Relaxed structures from a DFT study of an ordered monolayer of the phosphonic acid C10H6F17O3P (R-PO(OH)2 → RPO3H* + ½ H2, R = 1H,1H,2H,2H-perfluorodecyl) on bare Cu(110)

They can include metastable forms, forms that only their symmetry keeps from distorting, and reference structures, such as a clean host or a free molecule. Many lattices were held, and may come from another functional. Learned potentials proposed many of the starting structures, and made any amorphous part.

A slab (20 C, 36 Cu, 34 F, 10 H, 6 O and 2 P atoms), relaxed in rev-vdW-DF2 with the first 12 atoms held:
108
Lattice="-5.035 7.1206 0 -5.035 -3.5603 0 0 0 42" pbc="T T F"
Cu -3.776 -1.78 1
Cu -6.294 1.78 1
Cu -3.776 1.78 1
Cu -1.259 1.78 1
Cu -6.294 5.34 1
Cu -3.776 5.34 1
Cu -5.035 0 2.259
Cu -2.518 0 2.259
Cu 0 0 2.259
Cu -7.553 3.56 2.259
Cu -5.035 3.56 2.259
Cu -2.518 3.56 2.259
Cu -3.776 -1.785 3.541
Cu -6.292 1.784 3.537
Cu -3.776 1.781 3.533
Cu -1.261 1.779 3.537
Cu -6.294 5.337 3.541
Cu -3.78 5.344 3.545
Cu -7.556 0.016 4.827
Cu -5.034 -0.006 4.829
Cu -2.507 -0.008 4.832
Cu -5.046 3.566 4.844
Cu -0.006 0.001 4.858
Cu -7.557 3.554 4.858
Cu -3.777 1.785 6.032
Cu -3.782 -1.792 6.108
Cu -6.293 -1.75 6.122
Cu -6.301 1.766 6.126
Cu -6.294 5.333 6.146
Cu -3.791 5.35 6.131
Cu -2.545 0.001 7.305
Cu -5.01 3.522 7.348
Cu -7.545 0.008 7.356
Cu -5.052 0.018 7.373
Cu -0.047 0.024 7.365
Cu -7.532 3.55 7.364
O -3.712 0.502 8.924
O -3.71 3.12 9.062
O -7.599 3.558 9.309
O -5.149 -3.372 9.355
P -3.472 1.759 9.789
H -1.307 1.124 9.933
H -3.835 4.66 9.957
P -8.885 3.343 10.099
O -2.004 1.739 10.36
O -3.961 5.4 10.616
H -5.615 1.579 10.757
C -4.6 1.638 11.192
H -3.971 -1.778 11.291
C -8.814 4.304 11.614
H -4.387 0.659 11.655
H -4.925 3.702 11.847
H -7.784 4.264 11.999
C -4.524 2.757 12.243
H -0.72 0.017 12.264
H -3.487 2.94 12.572
C -4.777 -3.265 12.689
F -5.79 -1.151 13.058
F -6.619 1.992 13.082
H -9.418 2.983 13.231
C -5.333 2.355 13.465
C -5.017 -2.128 13.665
F -3.821 -1.534 14.007
F -6.204 4.499 13.984
F -4.761 1.257 14.064
C -5.471 3.479 14.545
F -1.911 0.453 14.602
F -4.221 3.961 14.819
C -0.701 0.982 14.97
F -6.777 -0.51 15.489
F -10.011 3.548 15.529
F -7.362 2.481 15.588
C -6.15 3.035 15.892
C -5.972 -1.464 16.045
F -4.769 -0.905 16.358
F -7.2 5.119 16.406
F -5.357 2.086 16.469
C -6.379 4.177 16.952
F -2.805 1.028 17.07
F -5.172 4.745 17.235
C -1.603 1.595 17.376
F -0.793 0.647 17.932
F -2.657 3.671 17.898
F -8.225 3.093 18.016
C -7.024 3.675 18.3
C -6.87 -0.833 18.442
F -5.668 -0.26 18.735
F -3.072 -1.383 18.841
F -6.197 2.741 18.854
C -7.267 4.8 19.371
F -3.685 1.654 19.501
F -6.074 5.392 19.667
C -2.482 2.231 19.785
F -3.599 4.271 20.333
F -1.663 1.294 20.352
F -9.124 3.748 20.451
C -7.9 4.289 20.712
C -2.719 3.361 20.844
F -6.573 0.426 21.117
F -7.097 3.333 21.261
F -3.859 -0.732 21.363
C -3.07 -1.734 21.81
F -4.466 2.212 22.04
F -1.887 -1.218 22.209
C -3.301 2.872 22.212
F -3.671 -2.312 22.875
F -2.428 2.063 22.851
F -3.528 3.958 22.986

A slab (20 C, 36 Cu, 34 F, 10 H, 6 O and 2 P atoms), relaxed in rev-vdW-DF2 with the first 12 atoms held:
108
Lattice="-5.035 7.1206 0 -5.035 -3.5603 0 0 0 42" pbc="T T F"
Cu -3.776 -1.78 1
Cu -6.294 1.78 1
Cu -3.776 1.78 1
Cu -1.259 1.78 1
Cu -6.294 5.34 1
Cu -3.776 5.34 1
Cu -5.035 0 2.259
Cu -2.518 0 2.259
Cu 0 0 2.259
Cu -7.553 3.56 2.259
Cu -5.035 3.56 2.259
Cu -2.518 3.56 2.259
Cu -6.29 -1.768 3.541
Cu -3.773 -1.768 3.541
Cu -6.299 1.765 3.537
Cu -3.775 1.776 3.546
Cu -6.294 5.343 3.531
Cu -3.778 5.331 3.53
Cu -5.042 -3.547 4.814
Cu -5.042 3.528 4.824
Cu -7.558 3.551 4.815
Cu -5.028 0.011 4.869
Cu -2.511 0.028 4.855
Cu -2.513 3.541 4.861
Cu -3.792 5.303 6.035
Cu -3.769 -1.752 6.099
Cu -6.291 1.753 6.126
Cu -6.306 5.324 6.072
Cu -6.288 -1.743 6.165
Cu -3.766 1.787 6.167
Cu -7.574 3.519 7.289
Cu -10.035 3.562 7.262
Cu -5.104 3.568 7.331
Cu -5.014 0.013 7.413
Cu -2.44 -0.009 7.358
Cu -2.564 3.586 7.424
O -8.791 3.082 8.977
O -2.173 -0.55 9.301
O -4.684 0.032 9.334
O -7.965 0.614 9.298
O -5.391 4.712 9.388
H -6.139 5.436 9.383
P -3.909 5.258 9.69
H -8.833 4.378 9.934
P -3.506 -0.548 10.104
O -3.784 -2.015 10.633
H -3.172 1.43 11.336
C -8.876 2.068 11.455
C -3.31 0.378 11.635
H -9.524 2.949 11.604
H -7.848 2.392 11.69
H -5.218 4.018 11.988
H -5.366 -0.298 12.08
H -2.377 0.059 12.127
C -4.295 4.485 12.369
H -3.521 3.707 12.458
C -4.529 0.221 12.576
H -4.901 1.205 12.898
F -3.7 -1.813 13.535
F -5.575 6.011 13.662
C -4.16 -0.546 13.835
C -4.589 5.044 13.754
F -6.314 -1.454 14.197
F -6.166 3.351 14.205
F -8.503 2.092 14.264
F -3.135 0.107 14.481
C -5.359 -0.694 14.826
C -5.068 3.957 14.762
F -4.065 3.023 14.856
F -5.884 0.557 15.029
F -4.568 -2.603 16.002
F -6.44 5.374 16.086
C -5.028 -1.335 16.22
C -5.434 4.459 16.202
F -2.187 1.408 16.663
F -6.985 2.716 16.661
F -4.331 5.068 16.724
F -4.043 -0.598 16.807
C -6.237 -1.398 17.224
C -5.896 3.334 17.197
F -4.881 2.427 17.324
F -6.704 -0.127 17.415
F -0.365 0.291 18.453
F -7.295 4.756 18.511
C -5.879 -2.002 18.633
C -6.276 3.854 18.633
F -3.017 0.687 19.097
F -7.821 2.099 19.1
F -4.908 -1.236 19.203
F -5.189 4.478 19.168
C -2.055 1.491 19.632
C -6.735 2.73 19.629
F -5.719 1.826 19.772
F -2.567 2.75 19.791
F -1.186 -0.321 20.937
F -8.16 4.131 20.951
C -1.701 0.939 21.056
C -7.127 3.243 21.058
F -5.807 -1.815 21.641
F -3.867 0.027 21.572
F -6.058 3.87 21.624
F -3.647 5.053 21.598
C -2.912 0.852 22.044
C -7.583 2.126 22.054
F -6.602 1.219 22.257
F -3.45 2.072 22.264
F -2.461 0.361 23.222
F -7.88 2.712 23.236

A slab (20 C, 36 Cu, 34 F, 10 H, 6 O and 2 P atoms), relaxed in rev-vdW-DF2 with the first 12 atoms held:
108
Lattice="-5.035 7.1206 0 -5.035 -3.5603 0 0 0 42" pbc="T T F"
Cu -3.776 -1.78 1
Cu -6.294 1.78 1
Cu -3.776 1.78 1
Cu -1.259 1.78 1
Cu -6.294 5.34 1
Cu -3.776 5.34 1
Cu -5.035 0 2.259
Cu -2.518 0 2.259
Cu 0 0 2.259
Cu -7.553 3.56 2.259
Cu -5.035 3.56 2.259
Cu -2.518 3.56 2.259
Cu -3.779 -1.787 3.538
Cu -8.811 1.785 3.545
Cu -6.294 1.79 3.548
Cu -3.774 1.783 3.538
Cu -1.26 1.781 3.53
Cu -6.292 5.331 3.546
Cu -5.04 0.01 4.83
Cu -2.516 -0.02 4.819
Cu -2.531 3.577 4.832
Cu -5.029 7.11 4.835
Cu -7.551 3.564 4.875
Cu -5.026 3.564 4.862
Cu -1.266 1.777 6.021
Cu -3.773 -1.77 6.116
Cu -3.782 1.747 6.116
Cu -6.297 1.803 6.126
Cu -6.277 5.324 6.128
Cu -8.805 1.805 6.174
Cu -5.058 -3.513 7.331
Cu -7.532 -0.001 7.302
Cu -2.535 -0.023 7.337
Cu -5.028 -0.022 7.369
Cu -4.991 3.528 7.365
Cu -7.573 3.604 7.439
O -6.39 -0.518 8.922
O -1.319 0.423 8.994
O -4.922 3.261 9.351
O -7.419 3.89 9.395
P -1.611 1.765 9.746
H -3.799 2.367 9.888
H -5.969 6.134 9.914
P -6.086 3.916 10.137
O -3.093 1.703 10.251
O -5.699 5.407 10.549
H -4.633 -2.304 10.867
C -5.549 -1.776 11.185
H -5.262 -0.726 11.366
H -6.867 2.195 11.555
C -6.214 3.068 11.731
H -5.219 2.693 12.019
H -1.916 0.434 12.228
C -1.102 1.14 12.456
H -7.635 4.571 12.464
F -2.595 2.988 12.81
C -6.778 3.981 12.828
H -5.36 -2.983 12.993
H -6.006 4.692 13.158
C -1.632 2.195 13.413
F -8.408 2.479 13.691
F -5.644 -0.517 13.779
C -7.259 3.185 14.027
F -3.366 0.859 14.304
F -6.319 2.262 14.419
C -2.257 1.562 14.698
F -3.486 -2.101 14.801
F -1.34 0.673 15.198
C -7.586 4.111 15.24
F -3.551 3.456 15.33
F -6.439 4.792 15.551
C -2.66 2.553 15.841
F -6.572 -0.348 16.239
F -9.272 2.758 16.227
C -8.122 3.421 16.539
F -4.486 1.293 16.714
F -7.188 2.517 16.956
C -3.313 1.867 17.1
F -4.248 -1.746 17.292
F -2.468 0.892 17.551
C -8.412 4.415 17.725
F -4.466 3.814 17.851
F -7.236 5.009 18.073
C -3.602 2.851 18.292
F -7.466 -0.121 18.664
F -5.189 6.738 18.662
C -9.029 3.739 19.003
F -5.382 1.545 19.215
F -8.181 2.756 19.427
C -4.222 2.17 19.566
F -5.145 -1.445 19.789
F -3.34 1.237 20.036
C -4.246 -2.391 20.197
F -5.484 4.058 20.31
F -3.073 -1.775 20.522
C -4.542 3.165 20.732
F -3.41 3.841 21.079
F -0.917 -0.177 21.211
C -4.802 -3.063 21.498
F -6.222 1.806 21.795
C -5.093 2.503 22.039
F -8.912 3.176 21.976
F -6.106 -1.202 22.302
F -4.177 1.678 22.591
C -5.132 -2.066 22.659
F -5.373 3.49 22.921
F -4.036 -1.365 23.026
F -5.562 -2.784 23.722

A slab (20 C, 36 Cu, 34 F, 10 H, 6 O and 2 P atoms), relaxed in rev-vdW-DF2 with the first 12 atoms held:
108
Lattice="5.035 0 0 0 10.6809 0 0 0 42" pbc="T T F"
Cu 1.259 1.78 1
Cu 3.776 1.78 1
Cu 1.259 5.34 1
Cu 3.776 5.34 1
Cu 1.259 8.901 1
Cu 3.776 8.901 1
Cu 0 0 2.259
Cu 2.518 0 2.259
Cu 0 3.56 2.259
Cu 2.518 3.56 2.259
Cu 0 7.121 2.259
Cu 2.518 7.121 2.259
Cu 1.259 1.768 3.54
Cu 3.78 1.767 3.539
Cu 1.255 5.339 3.534
Cu 3.77 5.343 3.534
Cu 1.262 8.913 3.538
Cu 3.776 8.913 3.54
Cu 2.512 3.538 4.824
Cu 5.029 3.551 4.831
Cu 2.511 7.132 4.843
Cu 5.028 7.142 4.815
Cu 2.528 0.002 4.867
Cu 0.011 10.678 4.869
Cu 1.267 1.758 6.124
Cu 3.802 1.76 6.099
Cu 1.227 5.341 6.087
Cu 3.739 5.342 6.084
Cu 1.285 8.917 6.1
Cu 3.776 8.924 6.125
Cu 2.48 3.612 7.284
Cu 4.994 3.575 7.315
Cu 4.98 7.076 7.259
Cu 2.624 0.072 7.449
Cu 2.456 7.112 7.352
Cu 0.109 10.6 7.446
O 4.87 2.835 9.199
O 3.213 0.785 9.27
O 4.86 7.447 9.299
O 2.293 7.798 9.342
O 0.707 9.884 9.267
O 2.412 3.231 9.409
H 1.451 2.91 9.494
H 3.892 7.727 9.462
P 3.599 2.166 9.749
P 0.992 8.486 9.771
C 3.776 2.188 11.541
H 4.665 4.198 11.465
C 0.74 8.404 11.56
H 4.729 8.739 11.678
H 4.642 1.541 11.762
H 0.772 7.341 11.846
H 2.897 1.715 12.005
H 1.93 10.197 12.001
C 3.981 3.608 12.098
H 3.02 4.14 12.144
C 1.65 9.239 12.468
H 2.574 8.695 12.72
F 0.883 3.151 13.392
C 4.581 3.526 13.489
F 4.886 10.419 13.452
F 0.421 5.711 13.83
C 0.887 9.543 13.75
F 3.278 5.408 14.143
F 3.949 2.551 14.219
F 0.305 8.396 14.241
C 4.515 4.843 14.326
F 2.288 0.637 14.37
C 1.747 10.171 14.883
F 2.756 9.288 15.167
F 5.031 0.71 15.917
C 4.741 4.64 15.864
F 0.832 3.885 16.028
C 0.998 10.515 16.216
F 3.966 6.865 16.286
F 3.67 3.955 16.356
F 1.111 6.467 16.463
C 4.901 5.962 16.701
F 0.456 9.364 16.706
F 2.481 1.595 16.84
C 1.896 0.472 17.34
F 2.863 10.249 17.676
C 4.715 5.727 18.248
F 0.13 1.751 18.31
F 3.421 5.357 18.475
C 1.11 0.862 18.645
F 0.511 4.707 18.617
F 4.144 7.967 18.789
F 1.254 7.391 18.948
F 0.538 10.412 19.15
C 5.006 6.973 19.154
F 2.537 2.667 19.29
C 1.989 1.514 19.774
F 2.989 0.647 20.11
C 4.823 6.712 20.69
F 0.194 2.731 20.784
F 3.549 6.29 20.934
C 1.203 1.863 21.085
F 0.661 5.739 21.086
F 4.183 8.937 21.339
F 1.289 8.439 21.45
F 0.671 0.721 21.607
C 0.036 7.957 21.606
F 2.627 3.671 21.811
C 2.054 2.521 22.223
F 3.015 1.677 22.656
F 4.915 7.572 22.894
F 1.224 2.798 23.255

A slab (20 C, 36 Cu, 34 F, 10 H, 6 O and 2 P atoms), relaxed in rev-vdW-DF2 with the first 12 atoms held:
108
Lattice="5.035 0 0 0 10.6809 0 0 0 42" pbc="T T F"
Cu 1.259 1.78 1
Cu 3.776 1.78 1
Cu 1.259 5.34 1
Cu 3.776 5.34 1
Cu 1.259 8.901 1
Cu 3.776 8.901 1
Cu 0 0 2.259
Cu 2.518 0 2.259
Cu 0 3.56 2.259
Cu 2.518 3.56 2.259
Cu 0 7.121 2.259
Cu 2.518 7.121 2.259
Cu 1.259 1.769 3.541
Cu 3.78 1.769 3.539
Cu 1.256 5.339 3.536
Cu 3.771 5.343 3.536
Cu 1.263 8.912 3.539
Cu 3.777 8.912 3.54
Cu 2.512 3.54 4.826
Cu 5.031 3.552 4.833
Cu 2.512 7.131 4.844
Cu 5.03 7.139 4.816
Cu 2.528 0.001 4.864
Cu 0.012 10.677 4.87
Cu 1.269 1.756 6.125
Cu 3.804 1.761 6.098
Cu 1.229 5.341 6.094
Cu 3.74 5.342 6.09
Cu 1.285 8.917 6.1
Cu 3.778 8.921 6.123
Cu 2.485 3.608 7.289
Cu 4.999 3.572 7.321
Cu 4.979 7.078 7.263
Cu 2.627 0.065 7.436
Cu 2.455 7.115 7.357
Cu 0.114 10.595 7.452
O 4.877 2.82 9.202
O 3.223 0.767 9.251
O 4.851 7.456 9.302
O 0.7 9.89 9.289
O 2.422 3.209 9.422
O 2.282 7.801 9.354
H 1.461 2.887 9.501
H 3.883 7.734 9.465
P 3.61 2.142 9.746
P 0.983 8.49 9.786
C 3.797 2.121 11.539
H 4.698 4.126 11.517
C 0.718 8.391 11.576
H 4.662 1.464 11.736
H 4.713 8.749 11.688
H 0.72 7.323 11.843
H 2.918 1.639 11.994
C 4.008 3.525 12.133
H 1.922 10.158 12.08
H 3.05 4.06 12.187
C 1.637 9.186 12.512
H 2.557 8.626 12.74
F 0.91 3.056 13.427
C 4.603 3.411 13.526
F 4.874 10.329 13.538
C 0.879 9.45 13.809
F 0.401 5.603 13.92
F 3.981 2.41 14.229
F 3.265 5.25 14.229
F 0.306 8.287 14.272
C 4.514 4.706 14.396
F 2.28 0.53 14.476
C 1.739 10.052 14.958
F 2.747 9.163 15.223
C 4.744 4.474 15.93
F 5.013 0.555 16.021
F 0.841 3.726 16.083
C 0.989 10.364 16.301
F 3.679 3.772 16.414
F 3.955 6.689 16.383
F 1.102 6.302 16.556
C 4.895 5.785 16.786
F 0.459 9.198 16.772
F 2.466 1.439 16.96
C 1.88 0.307 17.439
F 2.847 10.082 17.77
C 4.711 5.534 18.33
F 0.102 1.566 18.422
F 3.421 5.15 18.556
C 1.087 0.678 18.748
F 0.517 4.521 18.694
F 4.131 7.773 18.873
F 1.239 7.2 19.052
C 4.99 6.779 19.243
F 0.52 10.22 19.24
F 2.511 2.479 19.416
C 1.958 1.324 19.888
F 2.955 0.453 20.227
C 4.793 6.513 20.776
F 0.163 2.546 20.894
F 3.518 6.09 21.009
C 1.162 1.667 21.195
F 0.628 5.542 21.179
F 4.144 8.738 21.418
F 1.249 8.24 21.555
F 0.615 0.525 21.703
C 5.03 7.758 21.695
F 2.586 3.462 21.952
C 2.007 2.309 22.347
F 2.962 1.458 22.778
F 4.858 7.373 22.98
F 1.172 2.576 23.377

A slab (20 C, 36 Cu, 34 F, 10 H, 6 O and 2 P atoms), relaxed in rev-vdW-DF2 with the first 12 atoms held:
108
Lattice="5.035 0 0 0 10.6809 0 0 0 42" pbc="T T F"
Cu 1.259 1.78 1
Cu 3.776 1.78 1
Cu 1.259 5.34 1
Cu 3.776 5.34 1
Cu 1.259 8.901 1
Cu 3.776 8.901 1
Cu 0 0 2.259
Cu 2.518 0 2.259
Cu 0 3.56 2.259
Cu 2.518 3.56 2.259
Cu 0 7.121 2.259
Cu 2.518 7.121 2.259
Cu 1.259 1.766 3.541
Cu 3.775 1.765 3.541
Cu 1.262 5.338 3.536
Cu 3.773 5.346 3.536
Cu 1.26 8.916 3.542
Cu 3.775 8.915 3.541
Cu 2.517 3.536 4.843
Cu 5.032 3.544 4.811
Cu 0.002 7.14 4.81
Cu 2.517 7.148 4.848
Cu 2.517 -0.001 4.868
Cu 5.034 10.679 4.867
Cu 3.77 1.747 6.112
Cu 1.258 1.755 6.129
Cu 1.274 5.343 6.08
Cu 3.761 5.346 6.081
Cu 1.261 8.933 6.116
Cu 3.774 8.924 6.132
Cu 5.026 3.609 7.246
Cu 0.011 7.075 7.248
Cu 2.509 3.588 7.338
Cu 2.527 7.099 7.361
Cu 5.029 0.003 7.468
Cu 2.51 10.672 7.478
O 3.829 0.754 9.177
O 0.025 7.608 9.234
O 1.238 9.929 9.189
O 2.534 3.001 9.343
O 5.016 3.081 9.251
H 0.957 2.838 9.446
O 2.504 7.681 9.419
H 4.085 7.83 9.456
P 3.763 2.166 9.729
P 1.266 8.52 9.754
C 3.974 2.167 11.519
H 4.607 4.272 11.499
C 0.863 8.515 11.519
H 4.878 8.943 11.543
H 4.921 1.633 11.716
H 0.781 7.46 11.825
H 3.174 1.569 11.981
C 4.002 3.586 12.114
H 2.071 10.26 12.059
H 2.984 3.995 12.177
C 1.762 9.291 12.484
H 2.668 8.721 12.742
F 0.931 3.229 13.398
C 4.611 3.535 13.5
F 4.964 10.436 13.452
F 0.354 5.755 13.843
C 0.969 9.567 13.756
F 4.034 2.528 14.232
F 3.227 5.361 14.154
F 0.393 8.408 14.221
C 4.486 4.848 14.336
F 2.325 0.679 14.408
C 1.804 10.195 14.906
F 2.829 9.33 15.187
F 0.017 0.682 15.94
C 4.719 4.647 15.874
F 0.817 3.901 16.037
C 1.039 10.51 16.237
F 3.943 6.875 16.278
F 3.654 3.952 16.365
F 1.085 6.472 16.481
C 4.872 5.971 16.708
F 0.524 9.341 16.716
F 2.492 1.611 16.869
C 1.918 0.48 17.367
F 2.896 10.27 17.708
F 0.135 1.743 18.324
C 4.67 5.74 18.252
F 3.372 5.379 18.467
F 0.455 4.714 18.627
C 1.121 0.863 18.666
F 4.115 7.986 18.779
F 1.218 7.39 18.971
C 4.963 6.984 19.16
F 0.556 10.408 19.167
F 2.524 2.683 19.315
C 1.987 1.525 19.799
F 2.996 0.668 20.139
C 4.757 6.727 20.693
F 0.178 2.726 20.798
F 3.475 6.321 20.92
C 1.193 1.866 21.106
F 0.579 5.743 21.098
F 4.141 8.962 21.323
F 1.236 8.429 21.48
F 0.667 0.721 21.626
C 5.008 7.969 21.612
F 2.59 3.692 21.837
C 2.032 2.534 22.247
F 3.005 1.704 22.681
F 4.819 7.589 22.896
F 1.197 2.798 23.278

A slab (20 C, 42 Cu, 34 F, 10 H, 6 O and 2 P atoms), relaxed in rev-vdW-DF2 with the first 14 atoms held:
114
Lattice="7.5525 7.1206 0 -5.035 3.5603 0 0 0 42" pbc="T T F"
Cu -1.259 1.78 1
Cu 1.259 1.78 1
Cu -1.259 5.34 1
Cu 1.259 5.34 1
Cu 3.776 5.34 1
Cu 1.259 8.901 1
Cu 3.776 8.901 1
Cu 0 0 2.259
Cu -2.517 3.56 2.259
Cu 0 3.56 2.259
Cu 2.518 3.56 2.259
Cu 0 7.121 2.259
Cu 2.517 7.121 2.259
Cu 5.035 7.121 2.259
Cu -1.261 1.767 3.535
Cu 1.258 1.779 3.544
Cu -1.261 5.351 3.544
Cu 1.263 5.355 3.547
Cu 3.77 5.346 3.565
Cu 1.258 8.9 3.564
Cu 3.778 8.887 3.555
Cu -2.522 3.559 4.832
Cu 0.002 3.566 4.805
Cu 2.513 10.656 4.848
Cu 2.517 3.575 4.869
Cu 0.002 7.14 4.855
Cu 2.521 7.129 4.891
Cu 5.025 7.105 4.872
Cu -1.269 1.772 6.036
Cu 1.265 1.756 6.125
Cu 1.259 5.346 6.109
Cu -1.276 5.366 6.111
Cu 3.796 5.343 6.2
Cu 1.254 8.892 6.2
Cu 3.76 8.919 6.185
Cu -0.021 3.538 7.237
Cu 0.021 0.021 7.404
Cu 2.488 3.539 7.405
Cu -2.526 3.574 7.366
Cu -0.015 7.075 7.374
Cu 2.53 7.13 7.429
Cu 5.063 7.178 7.398
O -1.203 3.303 9.011
O 6.405 7.792 8.992
O 1.951 3.95 9.338
O 2.531 6.521 9.321
H -0.464 4.985 9.443
O 0.138 5.777 9.52
P -0.985 1.97 9.793
P 1.682 5.383 9.848
H 1.073 2.741 10.014
O 0.455 2.055 10.445
H 4.397 8.794 10.649
C -2.188 1.891 11.136
H -2.46 4.053 11.345
C 1.837 5.327 11.643
H 1.46 7.507 11.609
H 2.85 4.947 11.845
H 5.629 8.138 11.756
C -2.265 3.171 11.978
H 1.146 4.554 12.021
C 1.618 6.691 12.334
F 2.937 10.11 12.333
H -1.325 3.337 12.529
F -0.75 6.461 12.548
H 2.502 6.959 12.931
C -3.398 3.08 12.987
F 1.434 1.874 13.207
F 5.021 5.416 13.265
C 0.425 6.645 13.265
F 4.277 9.053 13.749
C -3.445 4.301 13.964
F 0.53 5.57 14.12
C 0.27 7.94 14.126
F -0.743 0.623 14.429
F 2.996 4.153 14.638
F -2.229 4.364 14.59
F 1.478 8.188 14.713
C 0.469 0.715 15.062
F 0.188 3.077 15.222
C 4.208 4.342 15.246
F 3.821 6.694 15.314
F -4.382 3.172 15.839
C 0.436 1.982 15.997
C 4.127 5.641 16.13
F -0.57 6.849 16.069
F -1.876 1.774 16.55
F 1.661 2.119 16.583
F 1.83 5.392 16.715
F 5.349 5.857 16.696
C -0.65 1.923 17.135
F -0.969 4.286 17.283
C 3.058 5.571 17.285
F 2.729 7.934 17.417
F -0.395 0.84 17.923
C -0.697 3.197 18.057
F 3.342 4.5 18.079
C 3.004 6.85 18.199
F -3.009 2.988 18.641
F 0.526 3.362 18.644
F 0.693 6.651 18.782
F 4.225 7.021 18.787
C -1.77 3.131 19.199
C 1.932 6.784 19.341
F -2.085 5.512 19.412
F 1.638 9.166 19.566
F -1.515 2.059 20.003
C -1.828 4.394 20.125
F 2.18 5.705 20.138
C 1.883 8.042 20.273
F -0.669 4.556 20.798
F -2.827 4.214 21.019
F 3.041 8.192 20.951
F 0.88 7.865 21.164

A slab (20 C, 42 Cu, 34 F, 10 H, 6 O and 2 P atoms), relaxed in rev-vdW-DF2 with the first 14 atoms held:
114
Lattice="-7.5525 3.5603 0 -2.5175 -7.1206 0 0 0 42" pbc="T T F"
Cu -3.776 -5.34 1
Cu -8.811 -1.78 1
Cu -6.294 -1.78 1
Cu -3.776 -1.78 1
Cu -1.259 -1.78 1
Cu -6.294 1.78 1
Cu -3.776 1.78 1
Cu -7.552 -3.56 2.259
Cu -5.035 -3.56 2.259
Cu -2.517 -3.56 2.259
Cu -7.552 0 2.259
Cu -5.035 0 2.259
Cu -2.517 0 2.259
Cu 0 0 2.259
Cu -6.298 -5.337 3.536
Cu -6.294 -1.784 3.538
Cu -3.774 -1.784 3.532
Cu -6.3 1.793 3.546
Cu -3.768 -5.35 3.552
Cu -8.812 -1.787 3.557
Cu -1.259 -1.775 3.557
Cu -7.559 -3.555 4.849
Cu -5.031 -3.58 4.824
Cu -7.556 0.005 4.814
Cu -5.042 0.017 4.814
Cu -2.515 0.008 4.838
Cu -10.062 -3.562 4.884
Cu -2.512 -3.58 4.854
Cu -3.768 -1.783 6.029
Cu -6.281 -5.333 6.115
Cu -6.294 -1.788 6.091
Cu -1.26 -1.762 6.146
Cu -6.29 1.791 6.138
Cu -3.768 -5.379 6.163
Cu -8.828 -1.782 6.174
Cu -4.99 -3.573 7.314
Cu -7.498 -3.543 7.341
Cu -7.555 -0.001 7.305
Cu -5.067 -0.027 7.288
Cu -2.485 -3.524 7.403
Cu -2.563 -0.008 7.376
Cu -0.031 -0.018 7.469
O -3.813 -3.048 8.961
O -4.046 -0.432 9.024
O -7.325 -3.66 9.33
O -7.399 3.421 9.45
H -5.242 0.874 9.725
P -4.186 -1.793 9.773
H -6.278 -2.632 9.906
P -8.601 -4.191 10.032
O -6.078 1.327 10.008
O -5.66 -1.92 10.308
H -2.091 -1.705 10.907
C -3.143 -1.649 11.238
H -3.089 0.524 11.328
H -7.931 -1.673 11.359
C -8.443 -3.782 11.775
H -3.355 -2.512 11.891
C -3.425 -0.319 11.954
H -1.97 -5.477 12.131
H -7.471 -4.207 12.076
C -8.484 -2.279 12.094
H -4.503 -0.198 12.151
H -6.7 2.794 12.333
F -4.795 -5.035 13.145
F -1.354 -0.464 13.13
F -7.268 0.211 13.143
C -2.713 -0.236 13.29
F -6.487 -2.401 13.381
C -7.832 -2.073 13.451
F -1.703 -3.83 14.015
C -7.931 -0.623 14.013
C -2.885 1.163 13.968
F -4.227 1.44 14.001
F -3.185 -1.204 14.144
F -8.407 -2.924 14.368
F -4.28 -3.494 15.25
F -6.893 1.903 15.26
F -3.507 -6.151 15.39
C -4.83 -5.81 15.42
F -6.004 -0.716 15.397
C -7.34 -0.43 15.456
C -4.964 -4.369 16.041
F -6.286 -4.03 16.047
F -1.298 -2.271 16.117
C -7.517 1.002 16.073
F -2.983 0.436 16.222
F -7.95 -1.315 16.294
F -8.896 -3.662 17.404
F -3.898 -1.915 17.354
F -3.088 -4.576 17.502
C -4.414 -4.245 17.511
F -5.601 0.838 17.493
C -6.932 1.143 17.529
C -4.562 -2.811 18.139
F -0.855 -0.635 18.14
F -5.888 -2.482 18.166
C -7.087 2.573 18.16
F -5.09 -5.124 18.303
F -7.571 0.251 18.339
F -3.496 -0.327 19.52
F -2.673 -2.979 19.601
C -4.006 -2.681 19.599
F -8.479 -2.113 19.581
C -6.586 2.681 19.643
F -5.272 2.314 19.703
C -4.157 -1.258 20.238
F -2.945 -6.154 20.312
C -9.212 -3.01 20.272
F -5.457 -0.903 20.332
F -4.661 -3.556 20.415
F -7.32 1.844 20.432
F -8.738 -3.071 21.537
F -3.629 -1.297 21.483
